Crystal	Space group	Case	Theory	Result
Fe3Al2B2	Cmmm	(110) facet, 11.4-Å-thick slab	SevenNet-l3i5 (machine-learned potential)	surface energy σ 2.75 J m⁻²
Cu2TlAlS4	I-4	-	GGA-PBEsol	modulus of rigidity (Hill average) 27.48 GPa; VRH-averaged elastic modulus E 73.63 GPa; elastic stiffness c11 99.61 GPa; elastic stiffness c12 64.79 GPa; elastic stiffness c13 65.70 GPa; elastic stiffness c33 97.87 GPa